{"compound": "monoclinic SnHg₂Cl₆", "space_group": "C2/m, No. 12", "method": "r2SCAN", "formation energy [eV/atom]": -0.9}
{"compound": "orthorhombic TaNiCsSe₃", "space_group": "Cmcm, No. 63", "system": "NM calculation", "method": "r2SCAN+rVV10", "formation energy [eV/atom]": -0.9}
{"compound": "Li2HgO2", "space_group": "I4/mmm", "method": "r2SCAN+D4", "formation energy [eV/atom]": -1.5}
{"compound": "tetragonal Os₂LaBaN₄", "space_group": "P4/mmm, No. 123", "method": "PBEsol", "formation energy [eV/atom]": -0.7}